Simulation summary

* monoclinic Li₄Ca₃Si₂N₆ (C2/m), for T = 300 K: r2SCAN meta-GGA Λ_median of heat-carrying phonons 13 nm, median velocity of the phonons responsible for heat conduction 3.8 km s⁻¹, median relaxation time τ of the heat carriers 3.0 ps
* rhombohedral CaPd(BO₃)₂ (R-3), for T = 300 K: r2SCAN meta-GGA lattice thermal conductivity 14 W/m-K, lattice thermal conductivity κl in the absence of isotopic disorder 15 W/m-K, phonon thermal conductivity for a grain size of 100 nm 8.7 W/m-K, lattice heat diffusivity 5.8 mm²/s, CV/V 2.45 MJ/(m³ K), anharmonic linewidth/frequency (heat-capacity-weighted, %) 0.99